DFT results

Calculations on a nearest-neighbor Sc_{Hf}–H_{i} pair in hafnium dioxide (Pca21) with r2SCAN yield a binding energy (positive if they attract) (Sc_Hf(0) + H_i(+1) → Sc_Hf–H_i(+1)) of 0.27 eV, a binding energy (positive if they attract) (Sc_Hf(-1) + H_i(+1) → Sc_Hf–H_i(0)) of 0.43 eV and a binding energy (positive if they attract) (Sc_Hf(-1) + H_i(-1) → Sc_Hf–H_i(-2)) of -0.01 eV.